Simulation summary

r2SCAN+rVV10 gives the tetragonal SrTiO3(001) surface with SrO termination, bare to begin with, plus 9.9 adsorbed HCl per nm² (1.21 nm² cell) (remark: a rebuilt layer, which a real surface needn't reach) an avg. Bader charge of added Cl (bonded to 3 Sr, ≥1 of them > 0.6 Å above it) of -0.82 e and an average bond distance r(Cl–Sr) for added Cl located more than 0.6 Å below the topmost of its 3 bonded Sr of 3.027 Å.